Computed values

orthorhombic BaMgH4(110) surface [Cmcm, no. 63], 3.9 Å film / HSE06 hybrid DFT / extent of the slab's atomic coordinates along the surface normal: 2.400 Å / shortest interatomic contact: 1.874 Å
orthorhombic HPbOI(010) surface [Pnma, no. 62], 4.2 Å film / HSE06 hybrid DFT / extent of the slab's atomic coordinates along the surface normal: 4.154 Å / shortest interatomic contact: 0.960 Å
rhombohedral CoAg3Al3(11-20) surface [R3m, no. 160], 7.1 Å film / r2SCAN meta-GGA / extent of the slab's atomic coordinates along the surface normal: 5.921 Å / shortest interatomic contact: 2.212 Å
trigonal SrGaSiH(11-20) surface [P3m1, no. 156], 8.3 Å film / r2SCAN meta-GGA / extent of the slab's atomic coordinates along the surface normal: 8.647 Å
cubic Sr2RuH6(111) surface [Fm-3m, no. 225], 13.0 Å film / HSE06 hybrid DFT / extent of the slab's atomic coordinates along the surface normal: 10.75 Å / shortest interatomic contact: 1.716 Å
KAuCl2 [C2/m], (100) surface, 8.1 Å film / DFT (PBEsol) (remark: doubtful) / extent of the slab's atomic coordinates along the surface normal: 5.963 Å
PrAlH6 [R-3m], (11-20) surface, 6.3 Å film / DFT (PBEsol) / extent of the slab's atomic coordinates along the surface normal: 5.498 Å / shortest interatomic contact: 1.702 Å
cubic Te(110) surface [Pm-3m, no. 221], 11.1 Å film / r2SCAN meta-GGA / extent of the slab's atomic coordinates along the surface normal: 8.717 Å
CsBH4 [F-43m], (110) surface, 12.8 Å film / HSE06 hybrid DFT / extent of the slab's atomic coordinates along the surface normal: 12.19 Å / shortest interatomic contact: 1.225 Å
tetragonal NiAg2Al4(100) surface [I4mm, no. 107], 7.1 Å film / DFT (PBEsol) (remark: doubtful: the cells may differ in a second way, such as a distortion that only some of them made, so their differences needn't come from the stated change) / extent of the slab's atomic coordinates along the surface normal: 6.542 Å
rhombohedral RhPd3As8(0001) surface [R-3, no. 148], 10.4 Å film / r2SCAN meta-GGA (remark: doubtful: the cells may differ in a second way, such as a distortion that only some of them made, so their differences needn't come from the stated change) / extent of the slab's atomic coordinates along the surface normal: 8.761 Å / shortest interatomic contact: 2.443 Å
CsRbH2Cl4 [I422], (100) surface, 14.3 Å film / HSE06 hybrid DFT / extent of the slab's atomic coordinates along the surface normal: 13.37 Å / shortest interatomic contact: 1.373 Å
monoclinic YHOSe(100) surface [P2_1/m, no. 11], 15.4 Å film / HSE06 hybrid DFT / extent of the slab's atomic coordinates along the surface normal: 13.98 Å / shortest interatomic contact: 0.967 Å
monoclinic SrHOBr(010) surface [C2/m, no. 12], 10.6 Å film / HSE06 hybrid DFT / extent of the slab's atomic coordinates along the surface normal: 9.221 Å / shortest interatomic contact: 0.956 Å
tetragonal PdFeOTe(101) surface [P4/nmm, no. 129], 3.5 Å film / DFT (PBEsol) / extent of the slab's atomic coordinates along the surface normal: 3.132 Å / shortest interatomic contact: 1.884 Å
trigonal Rb2LiIrH6(11-20) surface [P-3m1, no. 164], 8.9 Å film / HSE06 hybrid DFT / extent of the slab's atomic coordinates along the surface normal: 8.210 Å / shortest interatomic contact: 1.660 Å
tetragonal SrHN(100) surface [I4mm, no. 107], 9.4 Å film / HSE06 hybrid DFT / extent of the slab's atomic coordinates along the surface normal: 9.153 Å / shortest interatomic contact: 1.027 Å
cubic Cs2SiH6(110) surface [Fm-3m, no. 225], 11.8 Å film / HSE06 hybrid DFT / extent of the slab's atomic coordinates along the surface normal: 11.10 Å / shortest interatomic contact: 1.583 Å
tetragonal BaMgBiH(100) surface [P4/nmm, no. 129], 9.4 Å film / HSE06 hybrid DFT / extent of the slab's atomic coordinates along the surface normal: 7.210 Å / shortest interatomic contact: 2.496 Å
orthorhombic LaScAl2O6(100) surface [Imm2, no. 44], 5.3 Å film / DFT (PBEsol) (remark: doubtful: the cells may differ in a second way, such as a distortion that only some of them made, so their differences needn't come from the stated change) / extent of the slab's atomic coordinates along the surface normal: 4.262 Å
cubic Cs2NaScH6(110) surface [Fm-3m, no. 225], 6.3 Å film / HSE06 hybrid DFT / extent of the slab's atomic coordinates along the surface normal: 5.304 Å / shortest interatomic contact: 1.929 Å
trigonal Rb2LiRhH6(11-20) surface [P-3m1, no. 164], 8.9 Å film / HSE06 hybrid DFT / extent of the slab's atomic coordinates along the surface normal: 8.168 Å / shortest interatomic contact: 1.638 Å
orthorhombic CsAlH2(100) surface [Cmcm, no. 63], 11.9 Å film / HSE06 hybrid DFT / extent of the slab's atomic coordinates along the surface normal: 10.97 Å / shortest interatomic contact: 1.656 Å
monoclinic BaO4(100) surface [C2/c, no. 15], 4.9 Å film / r2SCAN meta-GGA / extent of the slab's atomic coordinates along the surface normal: 3.822 Å
triclinic KHSe3(100) surface [P-1, no. 2], 18.9 Å film / DFT (PBEsol) / extent of the slab's atomic coordinates along the surface normal: 17.15 Å / shortest interatomic contact: 1.503 Å
rhombohedral Li2HCl(11-20) surface [R-3m, no. 166], 11.6 Å film / r2SCAN meta-GGA (remark: doubtful) / extent of the slab's atomic coordinates along the surface normal: 10.81 Å / shortest interatomic contact: 1.931 Å
tetragonal K4H3F(100) surface [I4/mmm, no. 139], 5.5 Å film / HSE06 hybrid DFT / extent of the slab's atomic coordinates along the surface normal: 2.875 Å / shortest interatomic contact: 2.643 Å
trigonal K2AgCoH6(11-20) surface [P-3m1, no. 164], 11.2 Å film / HSE06 hybrid DFT / extent of the slab's atomic coordinates along the surface normal: 10.41 Å / shortest interatomic contact: 1.549 Å
monoclinic Ba2PdPH(010) surface [P2_1/m, no. 11], 4.4 Å film / HSE06 hybrid DFT / extent of the slab's atomic coordinates along the surface normal: 2.913 Å / shortest interatomic contact: 1.682 Å
NiAg2Al5 [R3m], (11-20) surface, 5.7 Å film / DFT (PBEsol) / extent of the slab's atomic coordinates along the surface normal: 4.251 Å / shortest interatomic contact: 2.318 Å
monoclinic Pt3AgCu8(001) surface [C2/m, no. 12], 19.2 Å film / r2SCAN meta-GGA (remark: doubtful: the cells may differ in a second way, such as a distortion that only some of them made, so their differences needn't come from the stated change) / extent of the slab's atomic coordinates along the surface normal: 17.49 Å / shortest interatomic contact: 2.508 Å
Mg2YCu2Ge2 [R-3m], (11-20) surface, 6.3 Å film / r2SCAN meta-GGA / extent of the slab's atomic coordinates along the surface normal: 4.896 Å